At the HSE06 with spin-orbit coupling level, KMg2BiSe [Cmcm] shows an electron density-of-states effective mass on the n side of 0.23 m_0 and a calculated difference between the lowest direct and fundamental band gaps (E_dir − Eg) of 0.04 eV.